First-principles data

| Compound | Space group | Case | Functional | Result |
|---|---|---|---|---|
| Ga₅As₄Sb | Cm | - | HSE06@PBE | calculated energy band gap 0.91 eV |
| Cu₂GeO₂ | C2/c | - | GGA-PBEsol | ⟨d⟩ from the Cu site to its 2 NNs 1.869 Å |
| HfZrS₄ | P3̄m1 | (0001) plane strained biaxially by +1.5% | SevenNet-l3i5+D3(BJ) (machine-learned potential) | lowest zone-center optical phonon frequency (negative if imaginary) 31.22 cm⁻¹ |
| LaLuTa2O8 | C2 | - | MACE-MPA-0+D3(BJ) (machine-learned potential) | lowest zone-center optical phonon frequency (negative if imaginary) 94.24 cm⁻¹ |